compound, method, remark, thermochemical threshold at 0 K [eV]
polar dissociation of an isolated SiFCl2I molecule to SiFCl2⁺ and I⁻ by electron impact, CCSD(T)//ωB97X-D3(BJ), not checked against measurements, 8.35
the gas-phase dissociative ionization e⁻ + WO2F → WOF⁺ + O + 2 e⁻, PBE0-D3(BJ)//ωB97X-D3(BJ), not checked against measurements, 15.79
SeI + H⁺ + 2e⁻ channel in the electron ionization of gas-phase SeHI, CCSD(T)//ωB97X-D3(BJ), not checked against measurements, 16.54
gas-phase ion-pair formation e⁻ + V(O)Me → VO⁺ + CH3⁻ + e⁻, CCSD(T)//ωB97X-D3(BJ), not checked against measurements; some of this molecule's thresholds have a large triples correction, 9.60
the gas-phase dissociative electron attachment e⁻ + CoCp(CO)(N2) → CoCp(N2)⁻ + CO, PBE0-D3(BJ)//ωB97X-D3(BJ), not checked against measurements; the double hybrid and the other functionals disagree; a ground state's spin is unsure, 0.70
the gas-phase dissociative ionization e⁻ + IrI(CO)2 → Ir(CO)2 + I⁺ + 2 e⁻, ωB97M-V//ωB97X-D3(BJ), "not checked against measurements; includes a large, rough spin-orbit shift", 12.88
gas-phase dissociative ionization e⁻ + ZrEt4 → ZrEt3⁺ (rearranged) + C2H5 + 2 e⁻, B2GP-PLYP-D3(BJ)//ωB97X-D3(BJ), not checked against measurements, 7.87
gas-phase dissociative ionization e⁻ + SnCl2(SMe2) → SnCl(SMe2) + Cl⁺ + 2 e⁻, r2SCAN-D4//ωB97X-D3(BJ), not checked against measurements, 17.07
gas-phase dissociative ionization e⁻ + SnCl(NMe2)2 → Sn(NMe2)2 + Cl⁺ + 2 e⁻, B2GP-PLYP-D3(BJ)//ωB97X-D3(BJ), not checked against measurements, 15.09
Si(OH)2⁺ formation from gas-phase SiH(OH)2 (e⁻ + SiH(OH)2 → Si(OH)2⁺ + H + 2e⁻), PBE0-D3(BJ)//ωB97X-D3(BJ), not checked against measurements, 10.74
the gas-phase ion-pair formation e⁻ + ClO3F → ClO2F⁺ (as loosely held pieces) + O⁻ + e⁻, PBE0-D3(BJ)//ωB97X-D3(BJ), not checked against measurements, 13.46
the gas-phase dissociative electron attachment e⁻ + SnH3(NMe2) → SnH3⁻ + NMe2, ωB97M-V//ωB97X-D3(BJ), not checked against measurements, 0.65
gas-phase dissociative electron attachment e⁻ + HfCl3(NHtBu) → HfCl2(NHtBu)⁻ + Cl, ωB97M-V//ωB97X-D3(BJ), not checked against measurements, 4.46
polar dissociation of an isolated MoFCl2 molecule to MoCl2⁺ and F⁻ by electron impact, ωB97M-V//ωB97X-D3(BJ), not checked against measurements, 10.57
the gas-phase ion-pair formation e⁻ + Ru(CO)4(NMe3) → Ru(CO)3(NMe3)⁻ + CO⁺ + e⁻, PBE0-D3(BJ)//ωB97X-D3(BJ), not checked against measurements, 14.52
gas-phase DEA reaction SnCl(OH)3 + e⁻ → Sn(OH)3 + Cl⁻, ωB97M-V//ωB97X-D3(BJ), not checked against measurements, 0.15